Calculated properties

compound; space group; system; method; remark; result
zincblende Si0.5Ge0.5; -; pair made of an O interstitial defect and a P-for-Ge substitution, an ordered alloy, charge 0, spin 1/2, about Cs symmetry, nucleus: O with 1 P at 1.59 Å and 1 Si at 1.64 Å, part of the defect, 1.59 Å from the atom with the most spin; HSE06; "this charge is never the stable one; probably depends on the cell's size; sensitive to the k-mesh"; "isotropic part of the ¹⁷O hyperfine tensor -34.4 MHz; ¹⁷O anisotropic hfi parameter (A∥ − a)/2 -0.16 MHz; e²qQ/h for ¹⁷O -7.96 MHz; ηQ 0.07; Voronoi spin population of the atom 0.027 electrons; site-projected net spin of s character (PAW sphere) 0.003 electrons"
interstitial hydrogen in amorphous indium tin oxide (In:Sn = 5:1); -; q = -1, H attached to an O that binds In at 2.09 Å, 2.14 Å and 2.61 Å, with the second-nearest O 1.45 Å from H; r2SCAN; "a learned potential made the glass; this method's wavenumbers just missed their lab check"; "O-H stretching frequency in the harmonic approximation 2521 cm-1; d(O–H) 1.025 Å; net Bader charge of H 0.63 e"
O4 Si1 Zr1; I41/amd; pair made of a vacant O site and a Cl-for-O substitution, ground-state configuration along the migration path; HSE06; not checked against measurements; "trace of the relaxation volume tensor for q = +1, EF at the VBM 5.9 Å^3; ΔV_rel (q = +1, EF = EC) 10.3 Å^3"
alpha-Al2O3; R-3c; Ca on Al's site next to Cl on O's site, in its lowest form at each charge; DD-r2SCAN; not checked against measurements; "(+1/0) level relative to the valence band maximum 1.80 eV; shift per unit pressure of the (+1/0) defect level measured from the valence band edge, ET − EV -4 meV/GPa; d[EC − ε(+1/0)]/dP 54 meV/GPa"
SiH2Cl2 adsorbed on Si-terminated TaSi2(10-12) precovered with 7.9 CH3O per nm²; -; 1.53 nm² cell; optB88-vdW//rev-vdW-DF2; "the same calculation in rev-vdW-DF2 missed its lab check on clean surfaces; the surface itself rearranges; the layer rearranges into a lower form than its reference; an adsorbed state may be short-lived; it may split as it lands; the layer has a lower arrangement that the search missed; the search may have missed a lower arrangement of the layer; may include a further rebuilding of the surface; it binds differently on the clean surface"; ΔE_ads relative to the clean surface (positive = weaker adsorption) 0.28 eV
(101) surface of α-cristobalite SiO2 with 4.9 Q³ silanols/nm²; -; "band of the O-H stretch of weakly hydrogen-bonded OH bonded to Si (the higher in wavenumber of 2 such; one mode per cell) at the reacting site after the step Zn-O-H* + HfCl4 → Zn-O-HfCl3* + HCl (earlier: ZnMe2 binds at O-H and loses Me as CH4, then H2O replaces the grafted group's Me with OH, releasing CH4), A_cell = 1.6 nm²"; r2SCAN+rVV10; the product may have lower forms; "mean bond distance of the stretching bonds 0.963 Å; Cartesian force constant of the bonded pair projected onto the bond axis 49.5 eV/Å²; HB length (H...O) 2.50 Å"
Al1 As1; F-43m; under uniaxial compression along [111], all other stress components relaxed; r2SCAN; past the first instability in r2SCAN; "strain energy at 20% compressive strain 413.8 meV per atom; strain energy at 22% compressive strain 495.7 meV per atom; strain energy at 23.1% compressive strain 543.7 meV per atom; strain energy at 24% compressive strain 580.2 meV per atom; strain energy at 25% compressive strain 622.6 meV per atom; strain energy at 26% compressive strain 664.0 meV per atom"
wurtzite BeO; -; Na-for-Be substitution; r2SCAN; -; "number of unpaired electrons in the 0 charge state 1; number of unpaired electrons in the -1 charge state 0.0"
the aqueous cleavage of the Si-Ge bond of Si(OH)3-Ge(GeH3)3 (a cluster model of SiGe) by OH⁻; -; 3 further explicit waters, etchant at 1 mol/L, associative path; PBE0-D3(BJ)/SMD//B3LYP-D4; this method missed its lab check; "ΔG of the reactant complex vs. separated reactants (25 °C) -20.5 kJ mol⁻¹; activation free energy from the separated reactants to the first transition state (Si–O bond formation) at 25 °C 39.8 kJ mol⁻¹; ΔG of the first intermediate (adduct) vs. separated reactants at 25 °C 4.1 kJ mol⁻¹; Gibbs energy of the 2nd intermediate with respect to the infinitely separated reactants at 25 °C (bond ruptured, new group attached to the centre) -60.2 kJ mol⁻¹; ΔG‡ for H transfer via TS3 measured from the separated reactants at 25 °C -36.2 kJ mol⁻¹; relative Gibbs energy of the post-reaction complex (25 °C, separated reactants as zero) -84.3 kJ mol⁻¹"
the gas-phase dissociative ionization e⁻ + Sn(O2CH)2 → Sn(O2CH)⁺ + O2CH + 2 e⁻; -; -; CCSD(T)//ωB97X-D3(BJ); not checked against measurements; minimum energy thermochemically required for the reaction at 0 K 11.29 eV
CH3CH(CH3)OH adsorbed on Ru(0001) precovered with 1.9 chd per nm²; -; 1.59 nm² cell, chd: 1,3-cyclohexadiene; optB88-vdW//rev-vdW-DF2; the same calculation in rev-vdW-DF2 missed its lab check on clean surfaces; adsorption energy E_ads (negative = bound) -0.93 eV
amorphous GaZnO_x (Ga/Zn = 1/5); -; "Ga atom (bonded to 4 O; 2.88 Å from the defect) at an O vacancy holding two H (charge +2; as one H on metal and a hydroxyl; the missing O was bonded to 2 Ga and 1 Zn; nearest metals Ga at 1.7 Å, Zn at 2.0 Å, Ga at 2.9 Å, Zn at 3.0 Å and Ga at 3.3 Å)"; HSE06 on r2SCAN geometries; "such values missed their lab check; a learned potential made the glass"; ⁷¹Ga quadrupole coupling C_Q (eQV_zz/h) -16.9 MHz
Si3Ge (P-4m2) with Tl on 4.17% of the Si sites (1.5×10²¹ cm⁻³); -; ordered alloy, periodic array of neutral dopants, site beside 2 Si and 2 Ge, at the undoped r2SCAN lattice, site symmetry mm2, no spin-orbit coupling; LAK on r2SCAN geometries; "not checked against measurements; another form is close in energy, and other methods may prefer it"; "doping shift ΔEv of the lowest-energy component of the split VB edge -0.872 eV; spectral weight of the lowest VBM-derived level 8 %; doping-induced shift of the second-lowest VBM-derived level -0.743 eV; spectral weight of the second-lowest VBM-derived level 11 %; ΔEVB of the third-lowest split valence band edge level on doping 0.335 eV; share of spectral weight in the third-lowest sublevel of the split VBM 40 %"
clean Si(100)-p(2×2) surface with asymmetric dimers; -; O atom (bonded to H and C) of intact adsorbed phenol, surface coverage 0.85 nm⁻²; r2SCAN ΔSCF on r2SCAN+rVV10 geometries; -; EB(O 1s) (adsorbate-free surface E_vac = 0, calibrated to one experimental line) 538.36 eV
cubic BN (F-43m) with O on 1.56% of the N sites (1.3×10²¹ cm⁻³); -; periodic array of neutral dopants, at the undoped r2SCAN lattice, no spin-orbit coupling; HSE06 on r2SCAN geometries; not checked against measurements; root-mean-square matrix element for electron scattering by dopants, multiplied by the cell volume, at wavevector transfer 1.74 Å⁻¹ and 0.00 eV from the band edge 120 eV Å³
wurtzite GaN; P63mc; pair made of a vacant Ga site and an In-for-Ga substitution, charge 0, spin 3/2, about Cs symmetry, nucleus: N with 3 Ga at 1.92 to 1.93 Å, 3.61 Å from the atom with the most spin, mean of 2 alike; r2SCAN on HSE06 geometries; -; "¹⁴N nuclear quadrupole coupling constant 3.42 MHz; Voronoi spin population of the atom 0.754 electrons"
monoclinic HfO2; P21/c; pair made of a Si-for-Hf substitution and a Sc-for-Hf substitution, q = -2, point group C1; PBEsol at r2SCAN's lattice; -; average distance between the defect Si atom and 3 neighboring O atoms 1.690 Å
uncovered MgO(100) substrate; -; one impact of a neutral 25 eV Ar atom, incident along the normal, aimed at a point 0.1 Å from the middle of the widest gap between the top atoms, on a line that passes 1.40 Å from O at the top and 1.45 Å from Mg at the top, slab at 0 K; r2SCAN molecular dynamics; "not checked against measurements; one trajectory, not a mean"; final count N_broken of broken slab bonds 0.00
cubic GaP; -; Cu-for-Ga substitution, charge 0, spin 1, about C3v symmetry, nucleus: P with 1 Cu at 2.31 Å and 3 Ga at 2.34 to 2.37 Å, 2.31 Å from the atom with the most spin, mean of 3 alike; HSE06; sensitive to the k-mesh; "Voronoi spin population of the atom 0.262 electrons; site-projected net spin of s character (PAW sphere) 0.012 electrons; spin-up minus spin-down p occupation in the atom's PAW sphere 0.155 electrons; d-projected spin magnetization within the atom's PAW sphere 0.001 electrons"
Si-Si bond cleavage in Si(SiH3)F2-SiH3 (a cluster model of silicon) by F⁻ in aqueous solution; -; 6 extra explicit H2O, [etchant] = 1 M, associative pathway; LC-ωPBE-D3(BJ)/SMD//B3LYP-D4; this method missed its lab check; "Gibbs energy at 25 °C of the third reaction intermediate (bond broken, new group bonded to the center) minus that of the separated reactants 41.3 kJ mol⁻¹; ΔG‡ of TS4 measured from the separated reactants at 25 °C (step with 2 H transfers) 38.5 kJ mol⁻¹; relative Gibbs energy of the post-reaction complex (25 °C, separated reactants as zero) -126.0 kJ mol⁻¹"
a-In–Ga–Zn–O with cation ratio In:Ga:Zn = 5:1:6; -; "O atom (bonded to 1 In and 3 Zn; 3.07 Å from the defect) (the lower in coupling of 2 such) at an O vacancy (charge 0; the missing O was bonded to 4 Zn; nearest metals Zn at 1.5 Å, Zn at 1.6 Å, Zn at 1.7 Å, Zn at 2.9 Å and Zn at 3.2 Å)"; LAK on r2SCAN geometries; "such values missed their lab check; a learned potential made the glass"; C_Q (e²qQ/h) of ¹⁷O -2.39 MHz
ZnS (wurtzite), Mg content 25% of cation sites; -; single-domain, fully relaxed Zn36Mg12S48 supercell, one special quasi-random structure; HSE06; not checked against measurements; "piezoelectric charge coefficient (d33) 3.6 pm/V; piezoelectric charge coefficient (d31) -2.0 pm/V; piezoelectric charge coefficient (d15) -5.0 pm/V; effective piezoelectric coefficient d33,f of a clamped film along c 2.26 pm/V"
ordered Ga0.25Al0.75P; P-43m; Fe-for-Al substitution, ordered alloy; r2SCAN with HSE06 band edges; this method missed its lab check on levels; "ZPL energy for hole capture by the -1 charge state 1.36 eV; lattice relaxation energy for hole capture by the -1 charge state 0.10 eV; PL band width W(300 K) for hole capture by the -1 state 0.17 eV"
dissociation of adsorbed NH3 into adsorbed NH2 and H on I-precovered Mo(110) (6.2 I atoms per nm²); -; lateral cell area: 1.12 nm²; harmonic transition-state theory on RPBE//rev-vdW-DF2; -; "decadic logarithm of the forward rate coefficient in s⁻¹ at 200 °C 2.3; decadic logarithm of the forward rate coefficient in s⁻¹ at 300 °C 4.1; decadic logarithm of the forward rate coefficient in s⁻¹ at 400 °C 5.3; log10 of the reverse rate constant in s⁻¹ at 300 °C, per site at unit coverages 0.3"